With HSE06 on r²SCAN geometries, we obtain for an O atom (bonded to 1 In and 3 Zn; 3.05 Å from the defect) at interstitial H (charge +1; as a hydroxyl; nearest metals Zn at 2.5 Å, Zn at 2.6 Å, In at 2.7 Å, In at 3.0 Å and Zn at 3.3 Å) in a-In–Ga–Zn–O with cation ratio In:Ga:Zn = 5:1:6 (remark: such values missed their lab check; a learned potential made the glass; the sign means little, as η is near 1) a NQCC C_Q for ¹⁷O of -1.22 MHz.